DFT results

HSE06 run on monoclinic HfO2 (P21/c), C on O's site next to S on O's site, charge -1, spin 1/2, on the O site with 4 Hf at a mean 2.20 Å and the O site with 3 Hf at a mean 2.08 Å, about C1 symmetry, nucleus: Hf with 6 O at 2.09 to 2.21 Å and 1 S at 2.42 Å, 4.55 Å from the atom with the most spin (remark: this charge is never the stable one; the isotropic part lacks core polarization) finished: isotropic ¹⁷⁷Hf hyperfine coupling a = 71.9 MHz, axial ¹⁷⁷Hf hyperfine coupling b (A∥ = a + 2b) = 5.39 MHz
DD-PBE0 on HSE06 geometries run on hafnon (HfO4Si), Al-F pair (Al_Si–F_O), charge -1, spin 1/2, about Cs symmetry, nucleus: Hf with 7 O at 2.14 to 2.32 Å and 1 F at 2.23 Å, with the most spin (remark: hardly checked against measurements for such a metal; this charge is never the stable one; the orbital term is left out, and may be large; the isotropic part lacks core polarization) finished: isotropic ¹⁷⁷Hf hyperfine coupling a = -148 MHz, axial ¹⁷⁷Hf hyperfine coupling b (A∥ = a + 2b) = -20.4 MHz
HSE06 run on HfO4Zr (Pc, #7), La-W pair (La_Zr–W_Hf), polar orthorhombic phase, Hf and Zr in alternate (001) planes, charge -3, spin 1, about C1 symmetry, nucleus: Hf with 7 O at 2.06 to 2.24 Å, 3.34 Å from the atom with the most spin (remark: hardly checked against measurements for such a metal; the isotropic part lacks core polarization) finished: isotropic ¹⁷⁷Hf hyperfine coupling a = -2.86 MHz, axial ¹⁷⁷Hf hyperfine coupling b (A∥ = a + 2b) = 0.65 MHz